Relaxed structures from a DFT study of interstitial H near the interface of amorphous Al2O3 on β-Ga2O3(-201)

They can include metastable forms and reference structures, such as a clean host or a free molecule. Learned potentials proposed many of the starting structures, and made any amorphous part.

A periodic cell (Al48Ga60HO162, charge -1), relaxed in r2SCAN:
271
Lattice="10.5862 0 0 0.3246 10.5813 0 0 0 25.3893" pbc="T T T"
Al 0.459 9.957 0.03
Ga 5.968 8.698 0.128
Ga 3.676 6.675 0.215
Ga 7.827 0.16 0.42
Ga 9.877 2.271 0.35
Ga 1.687 4.251 0.448
O 3.376 4.871 0.832
O 5.447 6.955 0.791
O 7.603 9.093 1.046
O 0.983 2.688 1.097
O 0.395 5.532 1.081
O 4.763 9.964 1.114
O 9.594 0.482 1.185
O 6.207 4.032 1.174
O 8.387 6.149 1.174
O 6.652 1.444 1.282
O 3.88 1.923 1.25
O 2.612 7.704 1.295
O 10.489 8.504 1.319
O 1.851 10.441 1.322
O 8.816 3.398 1.423
Ga 6.456 5.896 2.027
Ga 4.341 3.773 2.095
Ga 2.079 1.612 2.238
Ga 8.691 8.036 2.19
Ga 3.217 9.285 2.177
Ga 1.042 7.195 2.255
Ga 5.075 0.799 2.427
Ga 7.274 2.906 2.494
Ga 9.386 4.955 2.487
Ga 10.846 10.12 2.635
O 4.942 5.318 3.136
O 2.768 3.218 3.173
O 7.123 7.369 3.162
O 3.321 0.392 3.308
O 5.508 2.533 3.347
O 9.899 6.723 3.27
O 7.673 4.644 3.372
O 2.079 6.036 3.435
O 4.294 8.192 3.425
O 1.492 8.84 3.417
O 0.633 1.085 3.495
O 9.263 9.454 3.462
O 6.46 10.259 3.52
O 8.334 1.769 3.607
O 10.529 3.935 3.578
Ga 3.789 6.501 3.97
Ga 5.992 8.539 4.029
Ga 1.667 4.364 4.084
Ga 7.799 0.106 4.168
Ga 10.016 2.271 4.162
Ga 9.765 6.883 5.146
Ga 3.203 0.523 5.169
Ga 5.388 2.648 5.21
Ga 7.572 4.768 5.224
Ga 1.39 8.957 5.262
O 4.908 0.955 5.722
O 9.28 5.204 5.734
O 0.865 7.275 5.743
O 7.09 3.077 5.757
O 3.082 9.428 5.752
O 4.234 3.843 5.949
O 1.508 4.487 5.946
O 3.679 6.603 5.874
O 5.874 8.705 5.909
O 7.697 0.258 6.006
O 2.073 1.718 5.975
O 9.882 2.39 6.008
O 6.418 5.962 5.953
O 8.616 8.055 5.957
O 10.8 10.17 5.99
Ga 0.513 1.137 7.005
Ga 8.117 2.026 7.031
Ga 2.694 3.251 6.995
Ga 10.301 4.141 7.003
Ga 4.868 5.377 6.963
Ga 1.914 6.229 6.969
Ga 7.065 7.484 6.978
Ga 4.113 8.347 6.953
Ga 9.242 9.589 7.004
Ga 6.268 10.481 6.987
O 9.326 0.777 8.019
O 6.558 1.442 8.013
O 0.931 2.899 8.005
O 8.743 3.57 8.021
O 3.124 5.019 7.997
O 0.362 5.659 8.006
O 5.292 7.117 7.986
O 2.539 7.779 7.954
O 7.471 9.226 7.999
O 4.728 9.888 7.981
O 1.563 0.054 8.21
O 3.749 2.183 8.21
O 5.916 4.307 8.217
O 8.102 6.407 8.218
O 10.288 8.513 8.214
Ga 3.255 0.502 8.771
Ga 5.425 2.639 8.822
Ga 7.593 4.75 8.838
Ga 9.791 6.842 8.804
Ga 1.396 8.956 8.78
Ga 9.199 0.915 9.888
Ga 0.793 3.037 9.875
Ga 3.009 5.132 9.879
Ga 5.195 7.231 9.864
Ga 7.36 9.364 9.87
O 0.329 1.334 10.391
O 2.507 3.445 10.394
O 4.703 5.561 10.444
O 6.89 7.673 10.413
O 9.062 9.795 10.406
O 3.137 0.624 10.624
O 8.038 2.122 10.643
O 10.213 4.234 10.628
O 1.842 6.325 10.647
O 4.021 8.428 10.602
O 1.274 9.076 10.631
O 6.2 10.58 10.606
O 5.313 2.766 10.676
O 7.484 4.882 10.696
O 9.686 6.98 10.662
Ga 1.368 0.266 11.636
Ga 4.659 9.976 11.619
Ga 6.495 1.538 11.692
Ga 3.545 2.398 11.671
Ga 8.665 3.654 11.716
Ga 0.274 5.747 11.686
Ga 7.907 6.619 11.721
Ga 2.473 7.854 11.655
Ga 10.102 8.721 11.669
Ga 5.722 4.512 11.779
O 2.002 1.792 12.632
O 10.725 10.266 12.622
O 4.75 1.16 12.718
O 4.116 3.947 12.654
O 6.334 6.086 12.695
O 8.545 8.161 12.66
O 2.899 9.587 12.661
O 7.557 0.421 12.808
O 9.764 2.535 12.784
O 6.944 3.299 12.82
O 1.317 4.66 12.84
O 9.133 5.4 12.78
O 0.711 7.509 12.771
O 5.7 8.903 12.806
O 3.477 6.827 12.936
Ga 9.241 0.886 13.355
Ga 0.842 2.986 13.401
Ga 7.38 9.341 13.401
Ga 2.979 5.139 13.474
Ga 5.167 7.274 13.466
Al 2.829 9.689 14.436
Al 4.708 1.191 14.532
Al 9.157 5.433 14.62
Al 0.597 7.596 14.591
Al 6.901 3.372 14.733
O 4.478 10.133 14.936
O 6.353 1.669 14.991
O 8.706 3.763 15.027
O 1.331 0.192 15.134
O 5.535 4.606 15.101
O 0.202 5.942 15.115
O 9.123 0.937 15.182
O 0.786 2.857 15.215
O 2.203 8.188 15.156
O 7.284 9.461 15.23
O 3.55 2.291 15.347
O 2.835 5.033 15.27
O 7.984 6.57 15.338
O 5.325 7.415 15.3
O 10.017 8.693 15.359
Al 6.344 6.059 15.904
Al 1.894 1.66 15.994
Al 7.368 0.578 16.107
Al 4.039 3.902 16.099
Al 9.712 2.652 16.224
Al 5.583 9.056 16.172
Al 10.509 10.281 16.179
H 6.988 3.562 16.367
Al 8.479 8.284 16.439
Al 1.347 5.14 16.46
Al 2.367 8.277 16.967
O 5.673 0.124 17.063
O 0.171 1.319 17.104
O 10.505 4.119 17.177
O 8.816 10.048 17.177
O 8.126 1.929 17.288
O 6.776 8.172 17.344
O 3.966 9.042 17.266
O 2.622 4.199 17.448
O 1.491 6.773 17.355
O 2.642 1.012 17.542
O 6.588 5.518 17.526
O 1.065 9.414 17.456
O 5.009 3.476 17.658
O 9.283 7.147 17.693
Al 4.132 0.141 17.928
Al 6.907 3.33 17.939
Al 1.121 0.387 18.271
Al 8.042 5.996 18.32
Al 7.844 0.673 18.746
Al 3.789 4.14 18.728
Al 0.285 7.418 18.668
O 8.385 4.294 18.803
Al 10.149 4.139 18.886
Al 6.64 8.351 19.104
O 6.574 1.965 19.175
O 10.683 5.752 19.555
O 2.109 7.923 19.641
O 4.356 0.466 19.682
O 4.15 5.572 19.695
O 7.49 6.89 19.743
O 4.932 8.374 19.726
O 7.554 9.727 19.67
O 9.146 0.724 19.896
O 0.405 2.926 19.877
O 10.29 8.602 19.909
O 1.165 0.191 19.952
O 3.462 2.97 20.021
Al 3.619 7.201 20.115
Al 5.195 2.101 20.29
Al 1.903 3.106 20.808
Al 1.22 9.118 20.838
Al 4.402 9.738 20.806
Al 9.039 9.657 20.825
Al 10.523 1.305 20.891
O 5.795 3.743 21.018
Al 0.313 5.839 21.294
Al 5.021 5.324 21.356
Al 7.982 6.54 21.393
O 1.647 4.684 21.686
O 9.222 5.261 21.835
O 4.089 6.897 21.813
O 2.902 9.453 21.781
O 8.64 8.075 21.927
O 10.594 10.266 21.918
O 5.371 1.5 21.998
O 1.558 1.854 21.95
O 0.886 7.339 22.005
O 6.409 6.264 22.089
O 5.53 9.344 22.105
O 7.808 0 22.328
O 9.486 2.236 22.252
Al 6.15 0.099 22.752
Al 5.592 3.164 22.781
O 4.285 4.455 22.81
Al 5.481 7.665 22.829
Al 8.879 3.764 22.902
Al 9.259 0.664 23.205
Al 2.634 4.779 23.178
O 7.186 3.725 23.514
Al 3.098 9.426 23.562
Al 1.731 1.737 23.67
Al 0.967 7.388 23.733
Al 8.62 8.32 23.67
O 6.915 7.985 24.003
O 3.047 0.549 24.112
O 2.052 3.421 24.16
O 2.179 6.15 24.23
O 9.855 7.065 24.25
O 4.263 8.175 24.205
O 1.521 8.966 24.272
O 0.236 1.045 24.366
O 5.265 2.441 24.431
O 9.747 4.17 24.417
O 9.409 9.75 24.41
O 6.198 10.52 24.515
O 8.255 1.692 24.697
Al 4.484 0.99 25.152
Al 6.82 2.899 25.157
Al 9.58 5.68 25.304

A periodic cell (Al48Ga60HO162, net moment 1 μB), relaxed in r2SCAN:
271
Lattice="10.5862 0 0 0.3246 10.5813 0 0 0 25.3893" pbc="T T T"
Al 0.469 9.924 0.032
Ga 5.975 8.674 0.126
Ga 3.683 6.654 0.22
Ga 9.884 2.249 0.35
Ga 7.836 0.136 0.425
Ga 1.696 4.23 0.45
O 3.385 4.851 0.826
O 5.453 6.936 0.789
O 7.611 9.068 1.038
O 0.99 2.664 1.09
O 0.404 5.509 1.078
O 4.77 9.946 1.107
O 9.598 0.462 1.182
O 3.888 1.905 1.241
O 6.211 4.012 1.161
O 8.394 6.128 1.166
O 6.657 1.427 1.267
O 2.616 7.688 1.288
O 10.495 8.485 1.314
O 1.856 10.422 1.317
O 8.819 3.38 1.413
Ga 6.464 5.878 2.024
Ga 4.348 3.756 2.089
Ga 2.085 1.595 2.233
Ga 1.047 7.181 2.25
Ga 8.698 8.018 2.188
Ga 3.221 9.27 2.17
Ga 5.076 0.786 2.422
Ga 7.277 2.892 2.485
Ga 9.389 4.941 2.483
Ga 10.85 10.106 2.633
O 4.947 5.303 3.133
O 2.771 3.204 3.166
O 7.129 7.354 3.159
O 3.324 0.38 3.3
O 5.511 2.521 3.336
O 9.902 6.711 3.262
O 7.673 4.633 3.36
O 2.082 6.024 3.43
O 4.296 8.182 3.419
O 1.497 8.828 3.411
O 0.637 1.071 3.491
O 9.266 9.44 3.458
O 6.464 10.249 3.511
O 8.335 1.759 3.6
O 10.531 3.923 3.571
Ga 3.792 6.491 3.96
Ga 5.995 8.529 4.019
Ga 1.669 4.352 4.074
Ga 7.802 0.095 4.159
Ga 10.018 2.259 4.152
Ga 9.759 6.887 5.134
Ga 3.198 0.525 5.158
Ga 5.383 2.651 5.196
Ga 7.565 4.773 5.209
Ga 1.387 8.958 5.252
O 4.901 0.961 5.716
O 7.081 3.084 5.75
O 9.271 5.21 5.726
O 0.857 7.281 5.741
O 3.074 9.435 5.751
O 4.228 3.847 5.938
O 1.5 4.491 5.937
O 6.414 5.968 5.943
O 3.673 6.608 5.866
O 8.613 8.061 5.947
O 5.869 8.712 5.9
O 7.693 0.262 5.997
O 2.067 1.722 5.963
O 9.877 2.394 5.998
O 10.797 10.173 5.979
Ga 4.859 5.386 6.944
Ga 4.106 8.355 6.941
Ga 0.509 1.14 6.987
Ga 8.112 2.032 7.013
Ga 2.686 3.257 6.977
Ga 10.296 4.148 6.986
Ga 1.907 6.237 6.956
Ga 7.059 7.494 6.961
Ga 9.239 9.594 6.988
Ga 6.262 10.487 6.974
O 9.323 0.783 8.003
O 6.553 1.449 8.005
O 0.925 2.906 7.993
O 8.738 3.577 8.012
O 3.114 5.029 7.986
O 0.357 5.664 8.004
O 5.285 7.129 7.975
O 2.535 7.784 7.956
O 7.466 9.235 7.99
O 4.723 9.895 7.979
O 1.55 0.068 8.212
O 3.732 2.195 8.204
O 5.9 4.325 8.207
O 8.092 6.428 8.211
O 10.279 8.528 8.214
Ga 3.247 0.511 8.76
Ga 5.412 2.651 8.789
Ga 7.583 4.766 8.803
Ga 9.786 6.854 8.79
Ga 1.39 8.966 8.771
Ga 5.176 7.265 9.841
Ga 9.2 0.923 9.859
Ga 0.792 3.056 9.852
Ga 2.986 5.165 9.855
Ga 7.352 9.377 9.852
O 0.312 1.368 10.402
O 2.495 3.481 10.398
O 4.678 5.598 10.431
O 6.867 7.697 10.418
O 9.044 9.819 10.41
O 5.864 0.008 10.598
O 3.123 0.65 10.618
O 8.039 2.128 10.62
O 10.217 4.255 10.619
O 4.009 8.454 10.608
O 1.26 9.103 10.628
O 5.297 2.786 10.65
O 7.473 4.906 10.668
O 1.83 6.356 10.651
O 9.672 7.006 10.653
Ga 1.357 0.293 11.623
Ga 6.485 1.542 11.64
Ga 4.646 9.999 11.616
Ga 3.534 2.425 11.654
Ga 8.669 3.671 11.65
Ga 5.702 4.542 11.708
Ga 0.262 5.78 11.674
Ga 7.893 6.647 11.703
Ga 2.458 7.887 11.655
Ga 10.088 8.75 11.659
O 1.988 1.824 12.632
O 10.71 10.299 12.625
O 4.729 1.181 12.699
O 6.933 3.308 12.728
O 4.129 3.971 12.662
O 6.328 6.082 12.703
O 8.531 8.189 12.662
O 2.879 9.623 12.659
O 7.525 0.459 12.825
O 9.719 2.594 12.82
O 1.302 4.698 12.844
O 9.124 5.437 12.754
O 0.688 7.552 12.778
O 5.688 8.93 12.824
O 3.464 6.862 12.941
Ga 9.222 0.916 13.343
Ga 0.825 3.019 13.383
Ga 7.372 9.368 13.414
Ga 2.969 5.167 13.455
Ga 5.162 7.291 13.454
Al 2.793 9.744 14.429
Al 4.659 1.22 14.502
Al 6.894 3.382 14.532
Al 9.141 5.522 14.575
Al 0.561 7.661 14.593
O 4.45 10.16 14.931
O 6.288 1.759 14.967
O 8.557 3.903 15.034
O 1.3 0.267 15.129
O 0.188 5.994 15.106
O 9.091 1.001 15.18
O 0.742 2.947 15.213
O 5.667 4.533 15.196
O 2.164 8.25 15.154
O 3.522 2.322 15.344
O 2.882 5.067 15.264
O 8.012 6.699 15.302
O 5.336 7.389 15.303
O 7.271 9.505 15.256
O 9.985 8.777 15.397
Al 6.431 6.076 15.892
Al 1.854 1.736 16.005
Al 7.293 0.705 16.115
Al 4.061 3.907 16.089
Al 9.635 2.77 16.19
Al 5.562 9.069 16.159
Al 10.514 10.379 16.156
Al 1.349 5.162 16.442
Al 8.454 8.308 16.415
O 5.636 0.148 17.049
O 7.917 2.34 16.967
Al 2.338 8.318 16.961
O 0.132 1.388 17.099
O 10.459 4.195 17.182
O 1.501 6.789 17.342
O 6.75 8.109 17.34
O 3.948 9.057 17.255
O 8.709 10.256 17.252
O 2.637 4.167 17.421
O 6.913 5.279 17.378
O 1.045 9.476 17.44
O 2.614 1.051 17.543
O 5.086 3.526 17.66
O 9.306 7.209 17.697
Al 4.094 0.149 17.913
Al 6.957 3.431 18.07
Al 1.091 0.435 18.278
Al 8.193 5.97 18.35
H 9.307 2.222 18.655
Al 3.796 4.109 18.719
Al 0.321 7.4 18.694
Al 7.781 0.506 18.85
Al 10.174 4.063 18.918
O 8.418 4.3 18.998
O 6.635 1.91 19.145
Al 6.613 8.27 19.114
O 10.692 5.725 19.552
O 2.098 7.895 19.626
O 4.377 0.436 19.665
O 4.167 5.551 19.663
O 7.474 6.816 19.723
O 4.912 8.333 19.713
O 7.535 9.618 19.734
O 1.162 0.169 19.95
O 9.137 0.664 19.928
O 0.483 2.884 19.898
O 10.297 8.572 19.925
O 3.497 2.929 20.002
Al 3.603 7.165 20.12
Al 5.228 2.059 20.273
Al 1.961 3.063 20.842
Al 1.231 9.092 20.847
Al 4.413 9.707 20.797
Al 10.547 1.265 20.923
Al 9.057 9.571 20.892
O 5.823 3.708 20.97
Al 5.032 5.285 21.338
Al 0.331 5.8 21.299
Al 7.989 6.476 21.39
O 1.679 4.653 21.684
O 9.244 5.221 21.841
O 4.09 6.848 21.805
O 2.914 9.418 21.768
O 8.649 8.01 21.936
O 10.611 10.222 21.93
O 5.412 1.461 21.972
O 1.591 1.807 21.968
O 0.905 7.306 22.001
O 6.411 6.225 22.076
O 5.543 9.305 22.088
O 9.505 2.194 22.248
O 8.15 10.527 22.333
Al 6.163 0.053 22.751
Al 5.617 3.121 22.764
O 4.297 4.393 22.768
Al 5.486 7.628 22.828
Al 8.899 3.723 22.903
Al 9.267 0.63 23.225
Al 2.659 4.751 23.183
O 7.201 3.689 23.496
Al 3.106 9.397 23.559
Al 1.747 1.707 23.693
Al 0.981 7.356 23.734
Al 8.629 8.273 23.686
O 6.919 7.948 23.997
O 3.062 0.515 24.11
O 2.07 3.396 24.162
O 2.199 6.123 24.224
O 9.87 7.025 24.247
O 4.27 8.145 24.192
O 1.529 8.937 24.265
O 0.244 1.014 24.367
O 5.278 2.403 24.41
O 9.762 4.13 24.417
O 9.419 9.711 24.411
O 6.204 10.484 24.507
O 8.265 1.658 24.683
Al 4.496 0.958 25.152
Al 6.825 2.869 25.152
Al 9.589 5.643 25.304

A periodic cell (Al48Ga60HO162, charge +1), relaxed in r2SCAN:
271
Lattice="10.5862 0 0 0.3246 10.5813 0 0 0 25.3893" pbc="T T T"
Al 0.448 9.936 0.021
Ga 5.953 8.68 0.132
Ga 3.666 6.66 0.225
Ga 9.867 2.253 0.34
Ga 7.81 0.148 0.413
Ga 1.688 4.225 0.465
O 3.376 4.855 0.811
O 5.435 6.942 0.781
O 7.611 9.065 1.006
O 0.979 2.651 1.067
O 0.398 5.506 1.075
O 4.759 9.957 1.095
O 9.581 0.466 1.153
O 3.877 1.911 1.238
O 6.195 4.024 1.163
O 8.385 6.13 1.159
O 6.649 1.442 1.251
O 2.596 7.701 1.274
O 10.482 8.493 1.295
O 1.84 10.43 1.302
O 8.794 3.389 1.383
Ga 6.449 5.884 2.021
Ga 4.338 3.764 2.088
Ga 2.072 1.597 2.232
Ga 1.035 7.189 2.249
Ga 8.687 8.024 2.184
Ga 3.206 9.276 2.168
Ga 5.061 0.794 2.425
Ga 7.266 2.899 2.487
Ga 9.374 4.948 2.484
Ga 10.838 10.112 2.621
O 2.753 3.216 3.146
O 4.935 5.31 3.126
O 7.116 7.362 3.143
O 3.312 0.382 3.295
O 5.503 2.522 3.333
O 9.894 6.718 3.255
O 7.666 4.635 3.358
O 2.074 6.03 3.42
O 4.288 8.185 3.407
O 1.487 8.833 3.4
O 9.254 9.45 3.439
O 0.623 1.075 3.477
O 6.46 10.25 3.492
O 8.331 1.761 3.584
O 10.523 3.921 3.554
Ga 3.784 6.496 3.96
Ga 5.986 8.534 4.014
Ga 1.657 4.36 4.069
Ga 7.793 0.1 4.155
Ga 10.01 2.262 4.152
Ga 9.764 6.882 5.133
Ga 3.202 0.519 5.158
Ga 5.386 2.647 5.197
Ga 7.569 4.767 5.212
Ga 1.389 8.955 5.246
O 4.907 0.953 5.708
O 7.087 3.077 5.744
O 9.278 5.203 5.719
O 0.862 7.276 5.734
O 3.078 9.428 5.744
O 4.231 3.844 5.932
O 1.501 4.487 5.931
O 6.418 5.965 5.938
O 3.675 6.606 5.863
O 8.617 8.058 5.941
O 5.872 8.71 5.894
O 7.696 0.259 5.992
O 2.07 1.718 5.956
O 9.88 2.39 5.995
O 10.801 10.169 5.973
Ga 4.863 5.383 6.938
Ga 4.11 8.351 6.94
Ga 0.515 1.134 6.982
Ga 8.117 2.027 7.013
Ga 2.69 3.253 6.969
Ga 10.301 4.143 6.986
Ga 1.911 6.234 6.954
Ga 7.064 7.489 6.954
Ga 9.245 9.588 6.982
Ga 6.267 10.482 6.972
O 9.331 0.776 8
O 6.559 1.443 8.002
O 0.932 2.9 7.99
O 8.743 3.572 8.011
O 3.12 5.023 7.98
O 0.362 5.659 8.001
O 5.293 7.125 7.97
O 2.541 7.778 7.954
O 7.474 9.229 7.985
O 4.728 9.89 7.976
O 1.554 0.065 8.212
O 3.736 2.192 8.2
O 5.906 4.322 8.203
O 8.098 6.426 8.21
O 10.284 8.524 8.217
Ga 3.253 0.507 8.754
Ga 5.417 2.648 8.781
Ga 7.589 4.763 8.797
Ga 9.792 6.848 8.788
Ga 1.397 8.96 8.768
Ga 0.81 3.042 9.848
Ga 3.002 5.152 9.848
Ga 5.195 7.252 9.836
Ga 7.373 9.359 9.847
Ga 9.221 0.907 9.854
O 0.328 1.358 10.411
O 2.511 3.47 10.401
O 4.693 5.587 10.431
O 6.883 7.684 10.425
O 9.061 9.808 10.419
O 3.142 0.639 10.617
O 8.064 2.11 10.628
O 5.316 2.773 10.646
O 10.238 4.239 10.623
O 4.028 8.44 10.606
O 1.28 9.092 10.63
O 6.212 10.569 10.603
O 7.492 4.893 10.667
O 1.849 6.34 10.651
O 9.687 6.988 10.656
Ga 1.381 0.279 11.622
Ga 6.505 1.527 11.627
Ga 3.554 2.412 11.649
Ga 8.69 3.657 11.645
Ga 2.481 7.871 11.648
Ga 4.665 9.982 11.606
Ga 5.721 4.529 11.698
Ga 0.284 5.763 11.671
Ga 7.915 6.628 11.704
Ga 10.111 8.733 11.657
O 2.013 1.807 12.641
O 10.736 10.281 12.632
O 4.757 1.172 12.697
O 6.954 3.296 12.727
O 4.155 3.953 12.665
O 6.35 6.063 12.707
O 8.555 8.17 12.666
O 2.91 9.614 12.665
O 7.536 0.454 12.84
O 9.732 2.59 12.838
O 1.32 4.684 12.85
O 9.141 5.409 12.772
O 0.714 7.532 12.772
O 5.694 8.919 12.837
O 3.485 6.849 12.941
Ga 9.243 0.904 13.322
Ga 0.846 3.004 13.38
Ga 2.992 5.152 13.443
Ga 7.386 9.35 13.39
Ga 5.183 7.269 13.453
Al 2.838 9.736 14.431
Al 4.697 1.224 14.488
Al 6.909 3.382 14.517
Al 9.168 5.483 14.591
Al 0.601 7.635 14.579
O 6.322 1.758 14.996
O 4.495 10.174 14.969
O 1.336 0.247 15.147
O 8.562 3.863 15.095
O 0.217 5.972 15.114
O 2.205 8.235 15.146
O 9.116 0.979 15.173
O 0.765 2.921 15.216
O 5.694 4.528 15.203
O 7.294 9.495 15.243
O 3.559 2.32 15.335
O 2.909 5.061 15.257
O 8.046 6.672 15.316
O 5.367 7.375 15.305
O 10.028 8.748 15.386
Al 6.461 6.066 15.909
Al 7.374 0.659 16.037
Al 1.903 1.731 15.986
Al 4.088 3.907 16.078
Al 10.552 10.347 16.146
Al 9.675 2.727 16.214
Al 5.609 9.044 16.159
Al 1.382 5.156 16.431
Al 8.502 8.276 16.405
Al 2.384 8.299 16.943
O 5.75 0.114 17.142
O 0.136 1.369 17.121
O 7.979 2.2 17.1
O 10.494 4.174 17.186
O 8.773 10.179 17.213
O 1.54 6.781 17.347
O 6.783 8.071 17.333
O 3.992 9.05 17.254
O 2.656 4.156 17.412
O 6.951 5.243 17.391
O 1.085 9.448 17.444
O 2.659 1.042 17.529
O 5.105 3.518 17.657
O 9.336 7.186 17.697
Al 4.141 0.139 17.911
Al 6.975 3.407 18.079
Al 1.141 0.426 18.242
Al 8.229 5.941 18.361
Al 7.667 0.517 18.654
Al 3.813 4.117 18.706
Al 0.341 7.439 18.674
Al 10.235 4.119 18.916
O 8.476 4.244 18.988
Al 6.637 8.265 19.101
O 6.603 1.926 19.192
O 10.703 5.767 19.559
O 2.086 7.924 19.631
O 4.359 0.444 19.669
O 4.16 5.564 19.65
O 7.501 6.811 19.723
O 4.931 8.341 19.706
O 7.586 9.64 19.681
O 1.076 0.196 19.918
O 8.996 1 19.87
O 0.482 2.905 19.883
O 10.264 8.628 19.903
O 3.486 2.95 19.999
Al 3.599 7.181 20.1
Al 5.185 2.08 20.292
H 8.441 1.613 20.389
Al 1.957 3.113 20.839
Al 1.206 9.106 20.841
Al 4.406 9.71 20.795
Al 10.61 1.314 20.94
Al 8.994 9.501 20.933
O 5.809 3.726 20.979
Al 5.008 5.301 21.336
Al 0.317 5.834 21.309
Al 7.965 6.47 21.402
O 1.663 4.687 21.687
O 9.233 5.237 21.839
O 4.068 6.872 21.789
O 2.889 9.458 21.753
O 10.537 10.275 21.855
O 5.373 1.484 21.983
O 1.573 1.839 21.958
O 0.866 7.357 21.995
O 8.615 8.009 21.963
O 6.384 6.239 22.071
O 5.537 9.316 22.079
O 9.46 2.22 22.196
O 7.789 0 22.26
Al 6.136 0.077 22.75
Al 5.596 3.146 22.778
O 4.274 4.413 22.765
Al 5.461 7.642 22.831
Al 8.881 3.747 22.907
Al 9.225 0.653 23.213
Al 2.642 4.773 23.195
O 7.187 3.713 23.498
Al 3.09 9.418 23.554
Al 1.737 1.726 23.697
Al 0.965 7.377 23.736
Al 8.604 8.245 23.733
O 6.89 7.946 23.998
O 3.052 0.536 24.1
O 2.053 3.412 24.156
O 2.185 6.152 24.212
O 9.859 7.015 24.248
O 4.25 8.166 24.179
O 1.505 8.966 24.241
O 0.218 1.026 24.324
O 5.268 2.42 24.414
O 9.762 4.129 24.403
O 9.395 9.718 24.365
O 6.2 10.498 24.5
O 8.248 1.66 24.648
Al 4.488 0.97 25.155
Al 6.815 2.884 25.163
Al 9.584 5.63 25.311
